DFT results

crystal; symmetry; system; method; distance from the La atom to its nearest neighbour, As (charge +1) [Å]; displacement of the La atom from the lattice site (charge +1) [Å]; distance from the La atom to its nearest neighbour, As (charge 0) [Å]; displacement of the La atom from the lattice site (charge 0) [Å]
cubic Al4 As1 Sb3; P-43m; La incorporated on the Al sublattice (LaAl), ordered alloy; r²SCAN+rVV10; 2.83; 1.08; 2.84; 1.16